Q: What does r²SCAN give for tetragonal La2 Pt2 Sb1 (P4/mbm, #127)?
A: The shear modulus is 26.7 GPa, the Young's modulus is 73.0 GPa, the Poisson ratio is 0.37, the density is 10.6 g/cm³, the hydrostatic bulk modulus is 91.3 GPa and the universal anisotropy index is 0.13.